Simulation summary

Q: What does SevenNet-l3i5 (machine-learned potential) give for Zn6TiO8 [#225]?
A: The longitudinal sound velocity v_l (polycrystalline) is 5.991 km s⁻¹, the transverse sound velocity v_t of the polycrystalline aggregate is 2.808 km s⁻¹ and the θ_D from the mean sound velocity is 425.6 K.

Q: What does SevenNet-0 (machine-learned potential) give for Ti2NbAu [#225]?
A: The longitudinal sound velocity v_l (polycrystalline) is 4.095 km s⁻¹, the transverse sound velocity v_t of the polycrystalline aggregate is 0.624 km s⁻¹ and the θ_D from the mean sound velocity is 82.40 K.

Q: What does SevenNet-l3i5 (machine-learned potential) give for Zr6AuGa [#200]?
A: The longitudinal sound velocity v_l (polycrystalline) is 4.183 km s⁻¹, the transverse sound velocity v_t of the polycrystalline aggregate is 1.905 km s⁻¹ and the θ_D from the mean sound velocity is 231.0 K.

Task: estimate the PET-OMAD-S (machine-learned potential) result for Rh2CuGe [#225].
Answer: longitudinal sound velocity v_l (polycrystalline) 5.208 km s⁻¹, transverse sound velocity v_t of the polycrystalline aggregate 2.493 km s⁻¹ and θ_D from the mean sound velocity 356.2 K

Task: estimate the DFT (r2SCAN) result for BeZnSi2Sb3P [P1].
Answer: longitudinal sound velocity v_l (polycrystalline) 5.230 km s⁻¹, transverse sound velocity v_t of the polycrystalline aggregate 3.110 km s⁻¹ and θ_D from the mean sound velocity 357.1 K

Q: What does PET-MAD-S 1.6 (machine-learned potential) give for MgTiCuZn [#216]?
A: The longitudinal sound velocity v_l (polycrystalline) is 5.444 km s⁻¹, the transverse sound velocity v_t of the polycrystalline aggregate is 2.959 km s⁻¹ and the θ_D from the mean sound velocity is 398.1 K.

Task: estimate the PET-MAD-S 1.6 (machine-learned potential) result for Zn4SnGeO8 [F-43m].
Answer: longitudinal sound velocity v_l (polycrystalline) 6.297 km s⁻¹, transverse sound velocity v_t of the polycrystalline aggregate 3.029 km s⁻¹ and θ_D from the mean sound velocity 457.0 K

Task: estimate the PET-MAD-S 1.6 (machine-learned potential) result for Mg4AlNbO8 [F-43m].
Answer: longitudinal sound velocity v_l (polycrystalline) 8.284 km s⁻¹, transverse sound velocity v_t of the polycrystalline aggregate 4.628 km s⁻¹ and θ_D from the mean sound velocity 702.0 K

Task: estimate the DFT-PBEsol result for MgHfAsP [#10].
Answer: longitudinal sound velocity v_l (polycrystalline) 4.820 km s⁻¹, transverse sound velocity v_t of the polycrystalline aggregate 2.709 km s⁻¹ and θ_D from the mean sound velocity 335.4 K

Q: What does PET-OMat-S+D3(BJ) (machine-learned potential) give for Ba2TiPdO6 [#225]?
A: The longitudinal sound velocity v_l (polycrystalline) is 6.322 km s⁻¹, the transverse sound velocity v_t of the polycrystalline aggregate is 3.643 km s⁻¹ and the θ_D from the mean sound velocity is 512.1 K.

Q: What does MACE-MPA-0+D3(BJ) (machine-learned potential) give for LiScNiGe [#216]?
A: The longitudinal sound velocity v_l (polycrystalline) is 6.373 km s⁻¹, the transverse sound velocity v_t of the polycrystalline aggregate is 3.850 km s⁻¹ and the θ_D from the mean sound velocity is 535.6 K.

Task: estimate the SevenNet-0 (machine-learned potential) result for Sr3PbO4 [#221].
Answer: longitudinal sound velocity v_l (polycrystalline) 4.482 km s⁻¹, transverse sound velocity v_t of the polycrystalline aggregate 2.481 km s⁻¹ and θ_D from the mean sound velocity 314.9 K

Task: estimate the DFT-PBEsol result for NiPt2Au9 [#12].
Answer: longitudinal sound velocity v_l (polycrystalline) 3.552 km s⁻¹, transverse sound velocity v_t of the polycrystalline aggregate 1.346 km s⁻¹ and θ_D from the mean sound velocity 179.9 K

Q: What does PET-OMAD-S (machine-learned potential) give for HfOsIrAl [#216]?
A: The longitudinal sound velocity v_l (polycrystalline) is 4.878 km s⁻¹, the transverse sound velocity v_t of the polycrystalline aggregate is 2.683 km s⁻¹ and the θ_D from the mean sound velocity is 359.2 K.

Q: What does MACE-MPA-0 (machine-learned potential) give for YScPtPd [#216]?
A: The longitudinal sound velocity v_l (polycrystalline) is 3.825 km s⁻¹, the transverse sound velocity v_t of the polycrystalline aggregate is 1.549 km s⁻¹ and the θ_D from the mean sound velocity is 192.9 K.

Task: estimate the MACE-MPA-0 (machine-learned potential) result for Cs2SiCl6 [#225].
Answer: longitudinal sound velocity v_l (polycrystalline) 2.210 km s⁻¹, transverse sound velocity v_t of the polycrystalline aggregate 1.282 km s⁻¹ and θ_D from the mean sound velocity 133.9 K

Q: What does DFT-PBEsol give for ordered Hf2.5Zr0.5As4 [#82]?
A: The longitudinal sound velocity v_l (polycrystalline) is 4.706 km s⁻¹, the transverse sound velocity v_t of the polycrystalline aggregate is 2.655 km s⁻¹ and the θ_D from the mean sound velocity is 332.2 K.

Q: What does hybrid DFT (HSE06) give for NbV2Al3 [#12]?
A: The longitudinal sound velocity v_l (polycrystalline) is 6.811 km s⁻¹, the transverse sound velocity v_t of the polycrystalline aggregate is 3.478 km s⁻¹ and the θ_D from the mean sound velocity is 471.8 K.

Q: What does BEEF-vdW give for ZnAgIn2Al6 [#38]?
A: The longitudinal sound velocity v_l (polycrystalline) is 4.474 km s⁻¹, the transverse sound velocity v_t of the polycrystalline aggregate is 2.427 km s⁻¹ and the θ_D from the mean sound velocity is 296.0 K.

Task: estimate the SevenNet-l3i5 (machine-learned potential) result for MgScCu4 [#216].
Answer: longitudinal sound velocity v_l (polycrystalline) 5.021 km s⁻¹, transverse sound velocity v_t of the polycrystalline aggregate 2.396 km s⁻¹ and θ_D from the mean sound velocity 327.7 K

Q: What does DFT-PBEsol give for La3Y3Au4Zn2 [#139]?
A: The longitudinal sound velocity v_l (polycrystalline) is 3.400 km s⁻¹, the transverse sound velocity v_t of the polycrystalline aggregate is 1.642 km s⁻¹ and the θ_D from the mean sound velocity is 190.7 K.

Q: What does DFT-PBEsol give for ordered Ba0.5Sr1.5BiInS5 [#8]?
A: The longitudinal sound velocity v_l (polycrystalline) is 3.928 km s⁻¹, the transverse sound velocity v_t of the polycrystalline aggregate is 2.170 km s⁻¹ and the θ_D from the mean sound velocity is 246.5 K.

Task: estimate the PET-MAD-S 1.6 (machine-learned potential) result for Cs2ZnPbCl6 [#225].
Answer: longitudinal sound velocity v_l (polycrystalline) 3.476 km s⁻¹, transverse sound velocity v_t of the polycrystalline aggregate 1.807 km s⁻¹ and θ_D from the mean sound velocity 193.5 K

Task: estimate the hybrid DFT (HSE06) result for InAl5As6 [C222].
Answer: longitudinal sound velocity v_l (polycrystalline) 5.601 km s⁻¹, transverse sound velocity v_t of the polycrystalline aggregate 3.189 km s⁻¹ and θ_D from the mean sound velocity 367.2 K

Q: What does DFT-PBEsol give for ordered Ba3.5Ca0.5Cd [#1]?
A: The longitudinal sound velocity v_l (polycrystalline) is 2.348 km s⁻¹, the transverse sound velocity v_t of the polycrystalline aggregate is 1.393 km s⁻¹ and the θ_D from the mean sound velocity is 127.5 K.

Task: estimate the DFT (r2SCAN) result for Ga3AlBAs5 [Imm2].
Answer: longitudinal sound velocity v_l (polycrystalline) 5.549 km s⁻¹, transverse sound velocity v_t of the polycrystalline aggregate 3.275 km s⁻¹ and θ_D from the mean sound velocity 392.4 K

Q: What does DFT-PBEsol give for Y2ScCu3O6 [C2/m] (remark: doubtful: it relaxed to a cell whose proportions differ from the given one's by over 8%)?
A: The longitudinal sound velocity v_l (polycrystalline) is 6.115 km s⁻¹, the transverse sound velocity v_t of the polycrystalline aggregate is 2.795 km s⁻¹ and the θ_D from the mean sound velocity is 387.5 K.

Task: estimate the DFT-PBEsol result for Zn2CdHgS3Se [Amm2].
Answer: longitudinal sound velocity v_l (polycrystalline) 4.129 km s⁻¹, transverse sound velocity v_t of the polycrystalline aggregate 2.014 km s⁻¹ and θ_D from the mean sound velocity 237.8 K

Q: What does DFT-PBEsol give for La6Al3ZnCd2 [#65]?
A: The longitudinal sound velocity v_l (polycrystalline) is 3.626 km s⁻¹, the transverse sound velocity v_t of the polycrystalline aggregate is 1.932 km s⁻¹ and the θ_D from the mean sound velocity is 214.4 K.

Task: estimate the DFT-PBEsol result for Ti6In2O [#225].
Answer: longitudinal sound velocity v_l (polycrystalline) 5.848 km s⁻¹, transverse sound velocity v_t of the polycrystalline aggregate 3.019 km s⁻¹ and θ_D from the mean sound velocity 402.5 K

Task: estimate the vdW-DF-cx result for ordered NaAgCl1.5Br0.5 [#123].
Answer: longitudinal sound velocity v_l (polycrystalline) 3.585 km s⁻¹, transverse sound velocity v_t of the polycrystalline aggregate 1.625 km s⁻¹ and θ_D from the mean sound velocity 194.4 K

Q: What does DFT-PBEsol give for Fe5Ga [#65]?
A: The longitudinal sound velocity v_l (polycrystalline) is 5.783 km s⁻¹, the transverse sound velocity v_t of the polycrystalline aggregate is 2.998 km s⁻¹ and the θ_D from the mean sound velocity is 445.1 K.